{"compound": "ScInGaN₃", "space_group": "C2", "system": "neutral Ga-on-In antisite (site 1 of 2), 48-atom cell", "method": "TASK", "calculated largest spacing between adjacent energy levels near the Fermi level [eV]": 3.022, "calculated electronic gap between occupied and empty levels [eV]": 3.022}
{"compound": "ordered ZrW₀.₅Mo₀.₅S₄", "space_group": "Pmm2", "method": "r2SCAN+D3(BJ)", "mean density of states in a window of roughly ±0.4 eV centred on EF [states/eV per atom]": 0.511}
{"compound": "Y₃Au₂Zn", "system": "(110) surface slab, about 13 Å thick", "method": "HSE06", "electron work function [eV]": 3.45}
{"compound": "BaCoTaO₅", "space_group": "C2/c", "method": "PBEsol", "formation enthalpy [eV atom⁻¹]": -2.34}
{"compound": "La₄Sc(101) surface", "space_group": "I4/mmm", "system": "7.2 Å film", "method": "PBEsol", "mean density of states in a window of roughly ±0.2 eV centred on EF [states/eV per atom]": 1.585}
{"compound": "BeTe", "space_group": "F4̄3m", "system": "Si dopant on a Te site, 1 in 27", "method": "r2SCAN+D3(BJ)", "max. atomic spin moment ms [Bohr magnetons]": 0.422}
{"compound": "Sn₃Ge₈Si₃", "space_group": "Cm", "system": "Al dopant on a Ge site (site 5 of 8), 1 in 16", "method": "PBEsol", "remark": "doubtful: it relaxed to a cell whose proportions differ from the given one's by over 8%", "substitution energy [eV]": 0.14}
{"compound": "Ag4InBi", "space_group": "F-43m", "system": "Pb substituting for In, 1 in 4", "method": "mBEEF", "remark": "doubtful", "substitution energy [eV]": -0.19}
{"compound": "Sc3InAl2N6", "space_group": "C2/m", "system": "neutral Sc vacancy (site 2 of 2), 36-atom cell, from the pure elements", "method": "PBEsol", "remark": "doubtful", "E_form [eV]": 9.00}
{"compound": "SnBiSe", "space_group": "P3m1", "system": "sheet, 2 layers", "method": "HISS+SOC", "calculated energy gap [eV]": 0.00}
{"compound": "Y₂Se₃(101̄1) surface", "space_group": "R3̄c", "system": "5.9 Å film", "method": "r2SCAN", "conduction band minimum below the vacuum level [eV]": 3.63}
{"compound": "Ge5Si", "space_group": "P21/m", "system": "(100) surface, 13.8 Å film, hydrogen-capped", "method": "r2SCAN+SOC", "conduction band minimum below the vacuum level [eV]": 3.52}
{"compound": "ZnGa₂S₂Se₂", "space_group": "P1", "method": "PET-OMat-S (machine-learned potential)", "cell volume per atom [Å^3/atom]": 23.4}
{"compound": "Sc2Pd2Ga", "space_group": "Immm", "system": "(100) surface, 8.5 Å film", "method": "PBEsol+D3(BJ)+SOC", "remark": "doubtful: it includes the strain energy of another functional's geometry", "E_surf [J/m^2]": 2.17}
{"compound": "Bi4Y3InO12", "space_group": "P1", "method": "MACE-MPA-0 (machine-learned potential)", "speed of sound (shear waves, polycrystal) [km s⁻¹]": 2.319, "θD from elastic constants [K]": 308.0}
{"compound": "Ga₄SiO₈(001) surface", "space_group": "C2/m", "system": "22.6 Å film", "method": "HISS", "ionization energy [eV]": 8.45}
{"compound": "InAl3As2Sb2", "space_group": "P3m1", "system": "Ge substituting for As (next to 4 Al), 1 in 8", "method": "r2SCAN", "a-axis lattice constant [Å]": 4.222, "unit-cell parameter c [Å]": 14.17, "⟨d⟩ from the doped site to its 4 NNs [Å]": 2.473, "volumetric strain based on volume per atom [%]": -0.174}
{"compound": "Y₃WO₇", "space_group": "C222₁", "system": "neutral W vacancy defect, 44-atom cell, from the pure elements", "method": "WC", "remark": "doubtful: it includes the strain energy of another functional's geometry", "E_form [eV]": 5.72}
{"compound": "ordered Cu₇In₀.₅Ga₀.₅", "space_group": "P4/mmm", "method": "PBEsol", "mean density of states in a window of roughly ±0.4 eV centred on EF [states/eV per atom]": 0.298}
{"compound": "ZnMoO₄", "space_group": "P2/c", "system": "Au dopant on a Mo site, 1 in 4", "method": "r2SCAN+D3(BJ)", "total magnetization of the cell [Bohr magnetons]": 1, "max. atomic spin moment ms [Bohr magnetons]": 0.333}
{"compound": "RuPtO4", "space_group": "P21/c", "method": "MACE-MPA-0 (machine-learned potential)", "remark": "without LO-TO splitting", "maximum zone-center phonon frequency (no LO-TO splitting) [cm⁻¹]": 585}
{"compound": "Ti₄CoPt₃Si₄", "space_group": "Pm", "system": "neutral Ti vacancy defect (next to 1 Co, 5 Pt, 5 Si and 4 Ti), 24-atom cell", "method": "r2SCAN", "mean density of states in a window of roughly ±0.4 eV centred on EF [states/eV per atom]": 0.627}
{"compound": "IrIn8O8", "space_group": "I4/mmm", "system": "neutral C interstitial, 34-atom cell, from the pure elements", "method": "SevenNet-0 (machine-learned potential)", "E_form [eV]": 2.97}
{"compound": "Ba₂Ru₇O₁₈", "space_group": "P1̄", "method": "r2SCAN+D3(BJ)-ATM", "remark": "doubtful", "mean density of states in a window of roughly ±0.4 eV centred on EF [states/eV per atom]": 0.344, "spin polarization ratio near the Fermi energy [%]": -14.92, "max. atomic spin moment ms [Bohr magnetons]": 1.286}
{"compound": "Sr₃V₂O₈", "space_group": "R3̄m", "system": "Al dopant on a vanadium site, 1 in 8", "method": "r2SCAN", "remark": "doubtful: two programs disagree under PBEsol", "substitution energy [eV]": 5.08}
{"compound": "HfTa₂Rh₃Zn₆", "space_group": "Cmm2", "method": "PET-MAD-S 1.6 (machine-learned potential)", "speed of sound (shear waves, polycrystal) [km s⁻¹]": 2.148, "θD from elastic constants [K]": 290.1}
{"compound": "ordered SrIn₀.₅Ga₁.₅O₄", "space_group": "R3̄m", "method": "r2SCAN+D3(BJ)-ATM", "electron effective mass [m₀]": 0.30}
{"compound": "BaPbF₆", "space_group": "R3̄", "method": "PBEsol", "calculated energy gap [eV]": 3.16}
{"compound": "SnGeTe2", "space_group": "Cm", "method": "PBEsol", "remark": "doubtful: the gap is so narrow that the bands may be crossed or inverted", "calculated energy gap [eV]": 0.13}
{"compound": "B2 CoAl", "space_group": "Pm-3m", "system": "In substituting for Al, 1 in 16", "method": "r2SCAN+SOC", "substitution energy [eV]": 2.25}
{"compound": "AlBiS₂", "space_group": "P2/c", "method": "PBEsol", "calculated energy gap [eV]": 0.00}
{"compound": "La₃Pt₂CuIn₃", "space_group": "P31m", "method": "PBEsol", "mean density of states in a window of roughly ±0.4 eV centred on EF [states/eV per atom]": 0.565}